AgAu3In4O8 (R-3m); DFT-HSE06; theoretical band-gap energy 1.26 eV
RbKNaAs (P63mc), on the lattice of RbKNaSb; DFT-HSE06; theoretical band-gap energy 0.41 eV
HfV2In (P4/mmm), on the lattice of HfZr2In; AM05; theoretical band-gap energy 0.00 eV
triclinic C5H13N3O3 (P-1, triclinic), (001) biaxial strain, ε = -2%; r²SCAN0; theoretical band-gap energy 6.78 eV
rhombohedral SnSiO4 (R3m, rhombohedral); DFT-HSE06 (remark: doubtful: the cells may differ in a second way, such as a distortion that only some of them made, so their differences needn't come from the stated change); theoretical band-gap energy 4.65 eV
orthorhombic AlBN2 (Pmm2, orthorhombic), pressurized to 6 GPa; DFT (LDA); theoretical band-gap energy 2.55 eV
orthorhombic LaYAl2O6 (Imm2, orthorhombic), pressurized to 12 GPa; GW (G0W0 from PBE); theoretical band-gap energy 5.93 eV
trigonal InGa2Al3N6 (P3m1, trigonal); SOGGA11-X; theoretical band-gap energy 4.56 eV
trigonal SnSi4C (P3m1, trigonal), (0001) biaxial strain, ε = -3%; DFT-HSE06; theoretical band-gap energy 0.00 eV
cubic BaTiO3 (Pm-3m), -2.4% biaxial strain in the (001) plane, other dimensions held; DFT-PBEsol; theoretical band-gap energy 1.82 eV [observed: unstrained BaTiO3 (Pm-3m): band gap = 3.41 eV (thermal gap from high-temperature equilibrium conductivity (above 600 C), conductivity minimum vs PO2)]
monoclinic HgSnZn2Te4 (C2/m, monoclinic); DFT-HSE06; theoretical band-gap energy 0.00 eV
Mg2ZrRh4Ge (P4/mmm); DFT-HSE06; theoretical band-gap energy 0.00 eV
CdMg5S6 (P3m1); HSEsol; theoretical band-gap energy 3.32 eV
tetragonal Co4IrRhSi2 (P-4m2, tetragonal); DFT-r2SCAN (remark: doubtful: it relaxed to a cell whose proportions differ from the given one's by over 8%); theoretical band-gap energy 0.00 eV
monoclinic K2Au2ZrTe4 (C2, monoclinic); WC; theoretical band-gap energy 0.26 eV
hexagonal La3TiSb5 (P6_3/mcm, hexagonal); DFT-PBEsol; theoretical band-gap energy 0.00 eV
orthorhombic FePd4Au (Pmmm, orthorhombic), spin spiral with a rotation angle of 90°; DFT-HSE06; theoretical band-gap energy 0.00 eV
tetragonal ErLi2Au3 (P4/mmm, tetragonal), keeping the LaLi2Au3 lattice; DFT-PBEsol; theoretical band-gap energy 0.00 eV
orthorhombic Pb3SnS2Se2 (Pmm2, orthorhombic); DFT-HSE06; theoretical band-gap energy 0.38 eV
cubic ScMnIr4 (F-43m, cubic), keeping the ScMnNi4 lattice; PBEsol+DMFT; theoretical band-gap energy 0.00 eV
hexagonal FeGa2Al6 (P-62m, hexagonal); HSE12s (remark: doubtful: it relaxed to a cell whose proportions differ from the given one's by over 8%); theoretical band-gap energy 0.00 eV
orthorhombic W2MoCo3 (Pmm2, orthorhombic), pressurized to 6 GPa; rev-vdW-DF2; theoretical band-gap energy 0.00 eV
MnBSbO (Pmc21); DFT-HSE06; theoretical band-gap energy 0.00 eV
orthorhombic VTe2 (Pnnm, orthorhombic); DFT-r2SCAN (remark: not the ground state); theoretical band-gap energy 0.00 eV